Computed values

| Compound | Symmetry | Functional | Remark | Result |
|---|---|---|---|---|
| NaLaHf2O6 | P4/mmm | PBEsol | doubtful | m_h* (harmonic average over directions) 1.614 m_e |
| calcium thiogallate (CaGa2S4) | Cccm | PBEsol | - | electron effective mass 0.47 m_e |